[harmonic transition-state theory on optB88-vdW//rev-vdW-DF2] decomposition of surface-bound SiH2Cl to surface-bound SiHCl and hydrogen adatom on Rh(211) (remark: the same calculation in rev-vdW-DF2 missed its lab check on barriers; a bond is so stretched that an adsorbate may be little more than its pieces): log₁₀ of the forward rate constant k_f (s⁻¹) at 200 °C = 13.0, log₁₀ of the forward rate constant k_f (s⁻¹) at 300 °C = 13.0, log₁₀ of the forward rate constant k_f (s⁻¹) at 400 °C = 13.0
[harmonic transition-state theory on optB88-vdW//rev-vdW-DF2] Rh(C2H4)2(a) → Rh(C2H4)(a) + C2H4(a), RhAl(110), Al/Rh termination (remark: the same calculation in rev-vdW-DF2 missed its lab check on barriers): log₁₀ of the forward rate constant k_f (s⁻¹) at 200 °C = 1.8, log₁₀ of the forward rate constant k_f (s⁻¹) at 300 °C = 3.7, log₁₀ of the forward rate constant k_f (s⁻¹) at 400 °C = 5.0, base-10 logarithm of the per-site reverse rate constant in s⁻¹ at 300 °C and unit coverages = 3.5
[harmonic transition-state theory on optB88-vdW//rev-vdW-DF2] surface reaction CCHC(C)CHCCHC_ads → CHCCHC(C)CHC_ads + C_ads over Ru(10-11) (remark: the same calculation in rev-vdW-DF2 missed its lab check on barriers): log₁₀ of the forward rate constant k_f (s⁻¹) at 200 °C = 0.5, log₁₀ of the forward rate constant k_f (s⁻¹) at 300 °C = 2.8, log₁₀ of the forward rate constant k_f (s⁻¹) at 400 °C = 4.4, base-10 logarithm of the per-site reverse rate constant in s⁻¹ at 300 °C and unit coverages = 1.1
[harmonic transition-state theory on optB88-vdW//rev-vdW-DF2] the reaction CH3NHC* → CH2NHC* + H* on Ni(111) (remark: the same calculation in rev-vdW-DF2 missed its lab check on barriers): log₁₀ of the forward rate constant k_f (s⁻¹) at 200 °C = -0.9, log₁₀ of the forward rate constant k_f (s⁻¹) at 300 °C = 1.3, log₁₀ of the forward rate constant k_f (s⁻¹) at 400 °C = 2.9, base-10 logarithm of the per-site reverse rate constant in s⁻¹ at 300 °C and unit coverages = 8.1
[harmonic transition-state theory on RPBE//rev-vdW-DF2] reaction MoCp(CO)2(NO)* → Mo(CO)2(NO)* + (Cp)* on Mo(321) (remark: it probably has a faster way to split; only an estimate, as no saddle converged; further bonds break past the saddle): log₁₀ of the forward rate constant k_f (s⁻¹) at 200 °C = 1.3, log₁₀ of the forward rate constant k_f (s⁻¹) at 300 °C = 3.6, log₁₀ of the forward rate constant k_f (s⁻¹) at 400 °C = 5.3, base-10 logarithm of the per-site reverse rate constant in s⁻¹ at 300 °C and unit coverages = -4.9, log10 of the reaction probability per gas-surface collision at 300 °C = 0.0
[harmonic transition-state theory on r2SCAN+rVV10//rev-vdW-DF2] H atom transfer from adsorbed CH3CHCHC to the Al-terminated Al3Ti(110) surface, leaving CH2CHCHC* (remark: the same calculation in rev-vdW-DF2 missed its lab check on barriers): log₁₀ of the forward rate constant k_f (s⁻¹) at 200 °C = 1.1, log₁₀ of the forward rate constant k_f (s⁻¹) at 300 °C = 3.1, log₁₀ of the forward rate constant k_f (s⁻¹) at 400 °C = 4.5, base-10 logarithm of the per-site reverse rate constant in s⁻¹ at 300 °C and unit coverages = 5.4
[harmonic transition-state theory on r2SCAN+rVV10//rev-vdW-DF2] the reaction CH3CCHC(CH3)O* → CH3CCHCCH3* + O* on Co/Si-terminated CoSi(100) (remark: the same calculation in rev-vdW-DF2 missed its lab check on barriers; the energy of spin polarization is rev-vdW-DF2's; the slab's lower magnetic state isn't used): log₁₀ of the forward rate constant k_f (s⁻¹) at 200 °C = 6.9, log₁₀ of the forward rate constant k_f (s⁻¹) at 300 °C = 8.0, log₁₀ of the forward rate constant k_f (s⁻¹) at 400 °C = 8.8, base-10 logarithm of the per-site reverse rate constant in s⁻¹ at 300 °C and unit coverages = 7.6
[harmonic transition-state theory on r2SCAN+rVV10//rev-vdW-DF2] reaction Ni(iPr-dad)2* → Ni(iPr-dad)* + iPr-dad* on Ni-terminated δ-Ni2Si(100) (axes b < a < c), iPr-dad: 1,4-diisopropyl-1,4-diazabutadiene (remark: the same calculation in rev-vdW-DF2 missed its lab check on barriers; may include the slab's own magnetism): log₁₀ of the forward rate constant k_f (s⁻¹) at 200 °C = 0.1, log₁₀ of the forward rate constant k_f (s⁻¹) at 300 °C = 2.4, log₁₀ of the forward rate constant k_f (s⁻¹) at 400 °C = 3.9
[harmonic transition-state theory on RPBE//rev-vdW-DF2] CH3OH* decomposition to CH2OH* + H* over Mo/N-terminated β-Mo2N(001): log₁₀ of the forward rate constant k_f (s⁻¹) at 200 °C = 2.1, log₁₀ of the forward rate constant k_f (s⁻¹) at 300 °C = 3.8, log₁₀ of the forward rate constant k_f (s⁻¹) at 400 °C = 5.0, log10 of the reaction probability per gas-surface collision at 300 °C = -10.0
[harmonic transition-state theory on rev-vdW-DF2] reaction SiH4* → SiH3* + H* on Ni/Si-terminated NiSi(111) precovered with 1.9 (Cp) per nm², cell cross-section 1.54 nm^2 (remark: this method missed its lab check on clean surfaces' barriers; the surface itself rearranges): log₁₀ of the forward rate constant k_f (s⁻¹) at 200 °C = 10.6, log₁₀ of the forward rate constant k_f (s⁻¹) at 300 °C = 10.5, log₁₀ of the forward rate constant k_f (s⁻¹) at 400 °C = 10.4, base-10 logarithm of the per-site reverse rate constant in s⁻¹ at 300 °C and unit coverages = 1.1, log10(s_r) at 300 °C, with s_r the reactive sticking coefficient without blocking by the layer = -1.1
[harmonic transition-state theory on optB88-vdW//rev-vdW-DF2] elementary step CH2NH2* → CH2* + NH2* on the Ru/Si-terminated (110) surface of RuSi in the CsCl structure type (remark: the same calculation in rev-vdW-DF2 missed its lab check on barriers; the barrier may be too low, as DFT didn't follow the whole path): log₁₀ of the forward rate constant k_f (s⁻¹) at 200 °C = 3.0, log₁₀ of the forward rate constant k_f (s⁻¹) at 300 °C = 4.9, log₁₀ of the forward rate constant k_f (s⁻¹) at 400 °C = 6.3, base-10 logarithm of the per-site reverse rate constant in s⁻¹ at 300 °C and unit coverages = 6.6
[harmonic transition-state theory on RPBE//rev-vdW-DF2] reaction Ir(MeCp)(chd)* → Ir(cyclo[CH2CHCHCHCHCH])(MeCp)* + H* on Ir(111) precovered with 3.7 NH per nm², 1.61 nm² cell, chd: 1,3-cyclohexadiene (remark: the barrier may be too high, as the path starts above the reactants' lowest state; the layer rearranges into a higher form than its reference, and a lower one may exist; the search may have missed a lower arrangement of the layer; may be too fast, as any rise to the separated fragments isn't counted; the reactant is unbound in this method, so this means little): log₁₀ of the forward rate constant k_f (s⁻¹) at 200 °C = -3.3, log₁₀ of the forward rate constant k_f (s⁻¹) at 300 °C = -0.6, log₁₀ of the forward rate constant k_f (s⁻¹) at 400 °C = 1.4
[harmonic transition-state theory on optB88-vdW//rev-vdW-DF2] *AlH(CH3)2I → *AlH(CH3)I + *CH3 on the Al-terminated (110) facet of Al3Ta (remark: the same calculation in rev-vdW-DF2 missed its lab check on barriers): log₁₀ of the forward rate constant k_f (s⁻¹) at 200 °C = 2.8, log₁₀ of the forward rate constant k_f (s⁻¹) at 300 °C = 4.4, log₁₀ of the forward rate constant k_f (s⁻¹) at 400 °C = 5.5, base-10 logarithm of the per-site reverse rate constant in s⁻¹ at 300 °C and unit coverages = 1.7
[harmonic transition-state theory on r2SCAN+rVV10//rev-vdW-DF2] reaction MoF* + H* → Mo* + HF* on Mo/Si-terminated tetragonal MoSi2(110) (remark: the same calculation in rev-vdW-DF2 missed its lab check on barriers; the saddle is only one stage's, and another may be higher; DFT didn't follow the whole path): log10 of the forward rate constant in s⁻¹ at 200 °C, per site at unit coverages = -8.1, log10 of the forward rate constant in s⁻¹ at 300 °C, per site at unit coverages = -4.4, log10 of the forward rate constant in s⁻¹ at 400 °C, per site at unit coverages = -1.8, base-10 logarithm of the per-site reverse rate constant in s⁻¹ at 300 °C and unit coverages = 11.7
[harmonic transition-state theory on rev-vdW-DF2] TaI* + NH2* formation from Ta(NH2)I* on the (10-11) plane of ε-TaN with a terminating N layer (remark: this method missed its lab check on barriers): log₁₀ of the forward rate constant k_f (s⁻¹) at 200 °C = 5.5, log₁₀ of the forward rate constant k_f (s⁻¹) at 300 °C = 6.8, log₁₀ of the forward rate constant k_f (s⁻¹) at 400 °C = 7.8, base-10 logarithm of the per-site reverse rate constant in s⁻¹ at 300 °C and unit coverages = 6.5
[harmonic transition-state theory on r2SCAN+rVV10//rev-vdW-DF2] surface reaction TiNI2(ads) → TiI2(ads) + N(ads) on TiN(100) with mixed N/Ti termination (remark: the same calculation in rev-vdW-DF2 missed its lab check on barriers; a much lower path may exist): log₁₀ of the forward rate constant k_f (s⁻¹) at 200 °C = -25.7, log₁₀ of the forward rate constant k_f (s⁻¹) at 300 °C = -19.0, log₁₀ of the forward rate constant k_f (s⁻¹) at 400 °C = -14.3, base-10 logarithm of the per-site reverse rate constant in s⁻¹ at 300 °C and unit coverages = 7.0
[harmonic transition-state theory on RPBE//rev-vdW-DF2] the reaction Ti(N(CH3)2)2* → Ti(CH3NCH2)(N(CH3)2)* + H* on Si-terminated C49-TiSi2(021) (axes a < c < b) (remark: the barrier may be too low, as DFT didn't follow the whole path): log₁₀ of the forward rate constant k_f (s⁻¹) at 200 °C = 1.5, log₁₀ of the forward rate constant k_f (s⁻¹) at 300 °C = 3.2, log₁₀ of the forward rate constant k_f (s⁻¹) at 400 °C = 4.5, base-10 logarithm of the per-site reverse rate constant in s⁻¹ at 300 °C and unit coverages = 3.5
[harmonic transition-state theory on optB88-vdW//rev-vdW-DF2] reaction TaHCp2* → TaCp2* + H* on Si-terminated TaSi2(10-12) (remark: the same calculation in rev-vdW-DF2 missed its lab check on barriers; the barrier may be too low, as DFT didn't follow the whole path; the barrier may be far too high, as the path may not begin at the reactant's lowest pose): log₁₀ of the forward rate constant k_f (s⁻¹) at 200 °C = 2.5, log₁₀ of the forward rate constant k_f (s⁻¹) at 300 °C = 4.2, log₁₀ of the forward rate constant k_f (s⁻¹) at 400 °C = 5.5, base-10 logarithm of the per-site reverse rate constant in s⁻¹ at 300 °C and unit coverages = 5.7